First-principles data

Q: What does r2SCAN give for TiRh<sub>5</sub>Ir<sub>4</sub> in C2/m, #12?
A: The computed band gap is 0.00 eV.

Q: What does r²SCAN+rVV10 give for NaLa3SnSe3 in Pm-3m?
A: The net magnetic moment is 0.00 μB per atom.

Task: estimate the r2SCAN result for PbInSeBr in R3m, #160.
Answer: formation energy -0.68 eV per atom

Q: What does r2SCAN give for MgPtCd<sub>2</sub> in Fm-3m, #225?
A: The volume is 18.0 Å³ per atom.

Q: What does HSE06 give for CsCdSb in P2<sub>1</sub>3, #198?
A: The computed least direct gap is 1.34 eV.

Q: What does r²SCAN+rVV10 give for K<sub>2</sub>MgZnP<sub>2</sub> in Ibam, #72?
A: The formation energy is -0.67 eV per atom.

Q: What does Boltzmann equation in PET-MAD, on a structure that the potential relaxed and DFT didn't give for KSbTeO<sub>6</sub> in P312, #149 (temperature: 300)?
A: The mean lattice thermal conductivity at 300 K by the Boltzmann equation in a learned potential is 8.27 W/(m K), the lattice thermal conductivity in its best direction at 300 K by the Boltzmann equation in a learned potential is 11.82 W/(m K), the lattice thermal conductivity in its worst direction at 300 K by the Boltzmann equation in a learned potential is 1.17 W/(m K), the ratio of the best direction's lattice thermal conductivity to the worst's at 300 K by the Boltzmann equation in a learned potential is 10.09, the mean lattice thermal conductivity with one isotope of each element at 300 K by the Boltzmann equation in a learned potential is 8.38 W/(m K) and the mean width of the phonons, as a share of their frequency, at 300 K by the Boltzmann equation in a learned potential is 1.3 %.

Task: estimate the PBE result for Cs<sub>2</sub>GeI<sub>4</sub> in Cmcm, #63.
Answer: mean electron effective mass 0.20 electron masses